Task: estimate the DFT-r2SCAN result for hexagonal Zr₃NiRhAuZn₃ (space group P6̄).
Answer: interband ε2 (3 eV) 15 and interband ε2 (5 eV) 8.3

Q: What does r2SCAN+U give for Sr3CaFe4O12 (space group Amm2)?
A: The states at the Fermi level per eV per atom of its element (Sr 4d) is 0.003, the states at the Fermi level per eV per atom of its element (Ca 3d) is 0.003, the states at the Fermi level per eV per atom of its element (Fe 3d) is 0.12 and the states at the Fermi level per eV per atom of its element (O 2p) is 0.14.

Task: estimate the r2SCAN+SOC result for trigonal LaTiSbO₆ (space group P3̄1c).
Answer: valence spin splitting 0.00 meV, valence spin splitting coefficient α 0.00 eV Å, conduction spin splitting 0.00 meV and conduction spin splitting coefficient α 0.00 eV Å

Q: What does DFT-r2SCAN give for tetragonal ordered Hf₀.₂₅Zr₀.₅Ti₀.₂₅ (space group I4̄m2)?
A: The log moment slope with log volume is 9.42 and the hydrostatic bulk modulus is 91.0 GPa.

Q: What does DFT-r2SCAN give for cubic TiV₂W (space group F4̄3m)?
A: The calculated band gap with spin-orbit coupling is 0.00 eV.

Task: estimate the r2SCAN+rVV10 result for monoclinic KMgScTe₃ (space group P2₁/m).
Answer: calculated least direct gap 1.43 eV and calculated band gap with spin-orbit coupling 1.23 eV

Q: What does DFT-HSE06 give for rhombohedral Pt₃Te₂ (space group R32)?
A: The calculated band gap is 0.00 eV.

Task: estimate the DFT-r2SCAN result for tetragonal Sc₃Ir₄Zn (space group P4/mmm).
Answer: mean Bader basin volume (Sc) 9.3 Å³, mean Bader basin volume (Ir) 22.0 Å³ and mean Bader basin volume (Zn) 10.4 Å³

Task: estimate the DFT-r2SCAN result for tetragonal CaLaPd₅Si₂ (space group P4/mmm).
Answer: wavelength (dip in reflectance) 560 nm and reflectance (dip in reflectance) 52 %

Q: What does DFT-r2SCAN give for monoclinic Ca₂MgZn₂ (space group C2/c)?
A: The electrons per atom (filled shells, Zn 3d) is 10 and the band centre from the Fermi level (filled shells, Zn 3d) is -7.30 eV.

Q: What does DFT-r2SCAN give for cubic TiNb₂Mo (space group Fm3̄m)?
A: The volume is 17.1 Å³ per atom.

Q: What does DFT-r2SCAN give for HfFe2Pd9 (space group P4/mmm) (remark: metallic, and in good metals electrons carry most of the heat)?
A: The bulk over shear modulus is 2.49, the longitudinal sound speed is 4.98 km/s, the transverse sound speed is 2.55 km/s, the mean sound speed is 2.85 km/s, the Debye temperature is 345 K and the minimum lattice thermal conductivity is 0.93 W/(m K).

Task: estimate the DFT-r2SCAN result for ZrNi3P2 (space group C2/m).
Answer: unscreened plasma energy of free electrons 2.44 eV, least unscreened plasma energy over polarisations 1.99 eV, lowest plasmon 20.40 eV, sunlight absorbed by an opaque piece 47 %, daylight through a 10 nm film 25 % and width of hyperbolic range 0.00 eV

Q: What does DFT-r2SCAN give for trigonal Ti₂Co₃In (space group P3̄m1)?
A: The net magnetic moment is 0.33 μB per atom.

Q: What does DFT-r2SCAN give for Pd6Cu2Al (space group Fmmm)?
A: The mean interband ε2 from 800 to 2500 nm is 28.

Q: What does DFT-r2SCAN give for monoclinic ZrMnAu₆ (space group C2/m)?
A: The elastic constant (C44) is 39.1 GPa, the elastic constant (C55) is 28.8 GPa, the elastic constant (C66) is 55.7 GPa, the elastic constant (C15) is -15.1 GPa, the elastic constant (C25) is 5.8 GPa and the elastic constant (C35) is 17.5 GPa.

Q: What does DFT-r2SCAN give for orthorhombic YAg₂Zn (space group Cmcm)?
A: The shear modulus is 19.6 GPa, the Young's modulus is 54.3 GPa, the Poisson ratio is 0.38, the density is 7.58 g/cm³, the hydrostatic bulk modulus is 72.3 GPa and the universal anisotropy index is 0.82.

Q: What does r2SCAN+rVV10 give for trigonal RbKAu₂Te₂ (space group P3̄m1)?
A: The electrons per atom (filled shells, Rb 4p) is 6.0, the band centre from the Fermi level (filled shells, Rb 4p) is -11.92 eV, the electrons per atom (filled shells, K 3p) is 6.0, the band centre from the Fermi level (filled shells, K 3p) is -14.64 eV, the electrons per atom (filled shells, Au 5d) is 9.8 and the band centre from the Fermi level (filled shells, Au 5d) is -4.39 eV.

Q: What does r2SCAN+rVV10 give for monoclinic C₁₀H₆Br₆HgN₂ (space group C2/m)?
A: The mean Bader charge (Hg) is 0.86 e, the mean Bader charge (C) is 0.21 e, the mean Bader charge (N) is -1.29 e, the mean Bader charge (H) is 0.13 e and the mean Bader charge (Br) is -0.20 e.

Q: What does DFT-r2SCAN give for Co4RhIr (space group Immm)?
A: The mean Bader basin volume (Co) is 10.3 Å³, the mean Bader basin volume (Rh) is 14.9 Å³ and the mean Bader basin volume (Ir) is 16.9 Å³.

Q: What does DFT-r2SCAN give for orthorhombic ordered Ba₀.₅Sr₀.₅In (space group Pmm2)?
A: The bulk modulus is 24 GPa.

Task: estimate the r2SCAN+rVV10 result for MoHS (space group P21/m).
Answer: width of hyperbolic range 0.24 eV and mean interband ε2 from 800 to 2500 nm 8.2

Task: estimate the r2SCAN+rVV10 result for monoclinic TlAg₂RhCl₈ (space group P2/m).
Answer: electron density of states mass 0.90 m_e, effective density of conduction states at 300 K 2.1e+19 per cm³, distance to the next conduction band 0.69 eV, hole mass 1.4 m_e, hole density of states mass 2.4 m_e and effective density of valence states at 300 K 9e+19 per cm³

Q: What does DFT-r2SCAN give for monoclinic LaAgGe₂S₆ (space group C2/c)?
A: The hole mass (at 14° from [10−1]) is 0.90 m_e, the hole mass (along b) is 2.7 m_e and the hole mass (at 23° from [101]) is 5.3 m_e.